trigonal PtTaS2Se2 (P-3m1, No. 164) was studied in GGA-PBE, where its density of states within about 0.2 eV of the Fermi level equals 0.337 states/eV per atom. Within MACE-MPA-0+D3(BJ) (machine-learned potential), CuMn2SbSe4 (Cm) (remark: without LO-TO splitting) is found to have a top optical phonon of 240 cm⁻¹.